Simulation summary

As2PTe3I3 [P31m] / r2SCAN / hole effective mass in the heaviest direction: 0.76 m0 / VB1–VB2 splitting at the VBM: 0.70 eV / smallest splitting between the lowest and next conduction bands near the conduction band minimum: 0.24 eV / smallest energy separation to the next band among states near the valence band maximum: 0.46 eV / mean intralayer effective mass of holes with the r²SCAN functional: 0.49 m0
In2TeSe2 [Cc] / r2SCAN+rVV10 / hole effective mass in the heaviest direction: 1.84 m0 / VB1–VB2 splitting at the VBM: 0.06 eV / smallest splitting between the lowest and next conduction bands near the conduction band minimum: 0.43 eV / smallest energy separation to the next band among states near the valence band maximum: 0.01 eV
NaBiO2 [C2/c] / r2SCAN / hole effective mass in the heaviest direction: 2.98 m0 / VB1–VB2 splitting at the VBM: 0.69 eV / smallest splitting between the lowest and next conduction bands near the conduction band minimum: 1.54 eV / smallest energy separation to the next band among states near the valence band maximum: 0.65 eV
OsSbSe [P21/c] / r2SCAN / hole effective mass in the heaviest direction: 1.93 m0 / VB1–VB2 splitting at the VBM: 0.34 eV / smallest splitting between the lowest and next conduction bands near the conduction band minimum: 0.20 eV / smallest energy separation to the next band among states near the valence band maximum: 0.00 eV / heaviest directional mass among electrons and holes: 3.44 m0
TlAg3Se2 [C2/m] / r2SCAN+rVV10 / hole effective mass in the heaviest direction: 2.64 m0 / VB1–VB2 splitting at the VBM: 0.04 eV / smallest splitting between the lowest and next conduction bands near the conduction band minimum: 0.29 eV / smallest energy separation to the next band among states near the valence band maximum: 0.00 eV / larger of the average electron and hole effective masses: 0.77 m0 / contrast in directionality between electrons and holes: 8.5
SbCl3 [Pnma] / r2SCAN+D3 / hole effective mass in the heaviest direction: 2.914 m0 / VB1–VB2 splitting at the VBM: 0.02 eV / average effective mass m* of the heavier charge carrier relative to that of the lighter one: 1.96 / larger of the average electron and hole effective masses: 2.49 m0
LaAgO2 [P21/c] / r2SCAN / hole effective mass in the heaviest direction: 2.45 m0 / VB1–VB2 splitting at the VBM: 1.09 eV / smallest splitting between the lowest and next conduction bands near the conduction band minimum: 1.41 eV / smallest energy separation to the next band among states near the valence band maximum: 0.86 eV
CrTe2I [Cmcm] / r2SCAN+rVV10 / hole effective mass in the heaviest direction: 1.13 m0 / VB1–VB2 splitting at the VBM: 0.34 eV / smallest splitting between the lowest and next conduction bands near the conduction band minimum: 0.92 eV / smallest energy separation to the next band among states near the valence band maximum: 0.24 eV
cubic boron phosphide / r2SCAN / hole effective mass in the heaviest direction: 0.35 m0 / VB1–VB2 splitting at the VBM: 0.00 eV / n-type N_v*K*: 8.6
Li4Ca3Si2N6 [C2/m] / r2SCAN / hole effective mass in the heaviest direction: 4.57 m0 / VB1–VB2 splitting at the VBM: 0.90 eV / smallest splitting between the lowest and next conduction bands near the conduction band minimum: 1.09 eV / smallest energy separation to the next band among states near the valence band maximum: 0.21 eV / energy separation between the CBM and the opposite-spin conduction band edge: 0.00 eV / splitting between the spin-up and spin-down valence band maxima: 0.00 eV
ordered Ga0.5Al0.5Sb [Pmc21] / r2SCAN+rVV10 / hole effective mass in the heaviest direction: 0.69 m0 / VB1–VB2 splitting at the VBM: 0.02 eV / smallest splitting between the lowest and next conduction bands near the conduction band minimum: 0.18 eV / smallest energy separation to the next band among states near the valence band maximum: 0.00 eV / larger of the average electron and hole effective masses: 0.48 m0 / contrast in directionality between electrons and holes: 5.8
PdPtCl6 [P-1] / r2SCAN+rVV10 (remark: or more) / hole effective mass in the heaviest direction: 50 m0 / heaviest directional mass among electrons and holes: 50 m0
LiBiO2 [P21/m] / r2SCAN+rVV10 / hole effective mass in the heaviest direction: 6.15 m0 / m*_DOS,h: 0.96 m0 / VB1–VB2 splitting at the VBM: 0.38 eV / smallest energy separation to the next band among states near the valence band maximum: 0.31 eV / mean in-plane effective mass of holes m_h*: 0.42 m0
SrBeO2 [Cmce] / r2SCAN / hole effective mass in the heaviest direction: 25.95 m0 / VB1–VB2 splitting at the VBM: 0.15 eV / smallest splitting between the lowest and next conduction bands near the conduction band minimum: 0.47 eV / smallest energy separation to the next band among states near the valence band maximum: 0.06 eV / energy separation between the CBM and the opposite-spin conduction band edge: 0.00 eV / splitting between the spin-up and spin-down valence band maxima: 0.00 eV
TlCu2I3 [Cmcm] / r2SCAN+rVV10 / hole effective mass in the heaviest direction: 1.48 m0 / VB1–VB2 splitting at the VBM: 0.35 eV / smallest splitting between the lowest and next conduction bands near the conduction band minimum: 0.54 eV / smallest energy separation to the next band among states near the valence band maximum: 0.26 eV
ordered MnSe0.5S0.5 [P4/nmm] / r2SCAN / hole effective mass in the heaviest direction: 2.12 m0 / VB1–VB2 splitting at the VBM: 0.13 eV / smallest splitting between the lowest and next conduction bands near the conduction band minimum: 0.00 eV / smallest energy separation to the next band among states near the valence band maximum: 0.07 eV